First-principles data

When the Si_As defect in ordered In0.8Al0.2P0.6As0.4 in Cm, #8 (1 in every 6 substituted) is calculated with rVV10, the computed largest eigenvalue gap in the neighborhood of the Fermi level is 0.310 eV and the computed electronic gap between occupied and empty levels is 0.000 eV.